trigonal Ga2In2MgSr (P-3m1, #164) | PET-OMat-S (machine-learned potential) | frequency of the lowest Γ-point optical mode (negative values denote imaginary frequencies): 53.01 cm-1
trigonal Al2NbZr3C2 (P3m1, #156), at the lattice parameters of Zr3NbIn2C2 | r²SCAN | elastic stiffness constant C33: 186.8 GPa | elastic stiffness constant C44: 87.07 GPa | VRH Poisson's ratio: 0.175 | speed of sound (longitudinal, polycrystalline): 6.465 km s⁻¹ | transverse elastic wave velocity in the polycrystal: 4.057 km s⁻¹ | θD from the mean sound velocity: 510.4 K